Crystal	Symmetry	System	Method	Remark	Result	observed
V5S4	I4/m	palladium dopant on a vanadium site (7-fold site), substitution level 1/15	r2SCAN+SOC	doubtful: the average over energy may be far from the value at the Fermi level itself, and can even change the other way	DOS near EF (about ±0.4 eV) 0.566 states/eV per atom	-
WUB4	Cmmm	strontium dopant on a uranium site, substitution level 1/4	HSE12	-	DOS near EF (about ±0.4 eV) 0.166 states/eV per atom; spin polarization near the Fermi level 0.75 %; highest spin magnetic moment among all atomic sites 1.700 Bohr magnetons	-
La8Ge5Sn	I-4	silicon dopant on a germanium site (site 1 of 2), substitution level 1/10	DFT-PBEsol	-	DOS near EF (about ±0.4 eV) 0.627 states/eV per atom	-
Ga9Fe13	C2/m	neutral iron vacancy (site 5 of 6), 44 atoms/cell	DFT (r2SCAN)	-	DOS near EF (about ±0.4 eV) 0.494 states/eV per atom; spin polarization near the Fermi level -35.62 %; net spin magnetisation per cell 62.59 Bohr magnetons; highest spin magnetic moment among all atomic sites 2.816 Bohr magnetons	-
Nb2WCrC2	P4mm	neutral Cr vacancy, 24-atom cell	HISS+SOC	-	DOS near EF (about ±0.4 eV) 0.316 states/eV per atom	-
Rh2Mg	Fd-3m	-	DFT (r2SCAN)	-	DOS near EF (about ±0.4 eV) 0.956 states/eV per atom	-
Ta2Si	I4/mcm	-	optB88-vdW	-	DOS near EF (about ±0.4 eV) 0.601 states/eV per atom	-
Y4CS3	I4/mmm	-	HISS	-	DOS near EF (about ±0.4 eV) 0.245 states/eV per atom	-
Al8NiSc2	P4/mmm	lutetium dopant on a scandium site, substitution level 1/8	r2SCAN+SOC	-	DOS near EF (about ±0.4 eV) 0.301 states/eV per atom	-
Nb6CN2	P312	-	AM05	-	DOS near EF (about ±0.4 eV) 0.372 states/eV per atom	-
Cu2Sb-type AlMnGe	P4/nmm	cobalt dopant on an aluminum site, 12.5% Co doping	DFT (r2SCAN)	-	DOS near EF (about ±0.4 eV) 0.367 states/eV per atom; spin polarization near the Fermi level 14.64 %; net spin magnetisation per cell 20.11 Bohr magnetons; highest spin magnetic moment among all atomic sites 2.623 Bohr magnetons	-
Ni4Pd4Pt	I4/mmm	neutral interstitial oxygen, 27 atoms/cell	hybrid DFT (HSE06)	doubtful: the run may have ended in a false, metastable or unconverged electronic or spin state	DOS near EF (about ±0.4 eV) 0.298 states/eV per atom; spin polarization near the Fermi level -37.64 %; net spin magnetisation per cell 17.77 Bohr magnetons; highest spin magnetic moment among all atomic sites 1.390 Bohr magnetons	-
Zr3RhGa5	P31m	neutral Ga vacancy (9-fold site), 27-atom cell	HISS	-	DOS near EF (about ±0.4 eV) 0.276 states/eV per atom	-
GaFeRuMn	R3m	-	BEEF-vdW	-	DOS near EF (about ±0.4 eV) 0.629 states/eV per atom; highest spin magnetic moment among all atomic sites 2.427 Bohr magnetons	-
Al2Au4Sr3	C2/m	-	DFT-PBEsol	-	DOS near EF (about ±0.4 eV) 0.561 states/eV per atom	-
Ti2Zr4BSb2	Amm2	-	vdW-DF-C09	-	DOS near EF (about ±0.4 eV) 0.551 states/eV per atom	-
ScSrSb	P4/nmm	-	DFT (r2SCAN)	-	DOS near EF (about ±0.4 eV) 0.957 states/eV per atom	-
CuAl2-type FeGe2	-	scandium dopant on a germanium site, substitution level 1/16	DFT-PBEsol	-	DOS near EF (about ±0.4 eV) 0.557 states/eV per atom; spin polarization near the Fermi level -28.65 %; net spin magnetisation per cell 7.954 Bohr magnetons; highest spin magnetic moment among all atomic sites 1.313 Bohr magnetons	-
Ni8Ge	I4/mmm	iron dopant on a nickel site (next to 1 Ge and 11 Ni), substitution level 1/24	DFT-PBEsol	-	DOS near EF (about ±0.4 eV) 1.323 states/eV per atom; spin polarization near the Fermi level -31.52 %; net spin magnetisation per cell 9.837 Bohr magnetons; highest spin magnetic moment among all atomic sites 2.687 Bohr magnetons	-
Sc6P2As3Sb	C2/m	-	DFT (LDA)	-	DOS near EF (about ±0.4 eV) 0.170 states/eV per atom	-
D019 Mn3Ga	P63/mmc	-	HSE03	not the ground state	DOS near EF (about ±0.4 eV) 0.568 states/eV per atom; spin polarization near the Fermi level -52.20 %; highest spin magnetic moment among all atomic sites 4.056 Bohr magnetons	ordered moment = 2.4 μB (D0_19, for Mn)
CrBaS3	P63/mmc	ytterbium dopant on a barium site, 16.7% Yb doping	DFT (LDA)	4f moments left out	DOS near EF (about ±0.4 eV) 0.555 states/eV per atom; spin polarization near the Fermi level 51.23 %; net spin magnetisation per cell 10.97 Bohr magnetons; highest spin magnetic moment among all atomic sites 1.750 Bohr magnetons	-
Al6CuCo5	Cmmm	-	MS1	-	DOS near EF (about ±0.4 eV) 0.345 states/eV per atom; spin polarization near the Fermi level 36.85 %; highest spin magnetic moment among all atomic sites 0.881 Bohr magnetons	-
SnCu2AgSe4	I-42m	neutral selenium vacancy, 32 atoms/cell	DFT-PBEsol	-	DOS near EF (about ±0.4 eV) 0.486 states/eV per atom	-
Al4InAu3Ca2	P-4m2	neutral interstitial nitrogen, 30 atoms/cell	BEEF-vdW	-	DOS near EF (about ±0.4 eV) 0.406 states/eV per atom	-
Au8Ni4Ca	C2/m	-	DFT (r2SCAN)	-	DOS near EF (about ±0.4 eV) 0.729 states/eV per atom	-
Bi-I	-	nickel at a substitutional site, substitution level 1/32	rev-vdW-DF2	-	DOS near EF (about ±0.4 eV) 0.362 states/eV per atom	-
Ba3Cu3Si2	R-3m	neutral Ba vacancy (14-fold site), 32-atom cell	r2SCAN+SOC	-	DOS near EF (about ±0.4 eV) 0.335 states/eV per atom	-
Fe3PtNi2	Pmma	-	HISS	-	DOS near EF (about ±0.4 eV) 0.234 states/eV per atom; spin polarization near the Fermi level -17.76 %; highest spin magnetic moment among all atomic sites 3.488 Bohr magnetons	-
ScAl2Si	P4/mmm	Ni substituting for Al, 1 in 16	DFT (r2SCAN)	doubtful: the cell may not be fully relaxed	DOS near EF (about ±0.4 eV) 0.408 states/eV per atom	-
AlInAu2Pd2Ti2	P-4m2	neutral antisite gold on the titanium sublattice (8-fold site), 32 atoms/cell	DFT (r2SCAN)	doubtful: the average over energy may be far from the value at the Fermi level itself, and can even change the other way	DOS near EF (about ±0.4 eV) 0.533 states/eV per atom	-
Au4Ag	I4/mmm	neutral Ag-on-Au antisite (next to 4 Ag and 8 Au), 25-atom cell	DFT-PBEsol	-	DOS near EF (about ±0.4 eV) 0.253 states/eV per atom	-